When a 2D form of I1 P1 Zn2 is calculated with PBE+D3 (remark: doubtful), the IP is 4.40 eV.
We ran LDA on a sheet of InS (two layers, turned 180°, S over a hollow) and found that its IP is 6.27 eV.
When a 2D form of molybdenum(IV) selenide (two layers, turned 180°, Se over a hollow) is calculated with PBE, the IP is 5.19 eV.
When a 2D form of S1 Se1 Zr1 (two layers, parallel, Se over Zr) is calculated with PBE (remark: doubtful), the IP is 5.65 eV.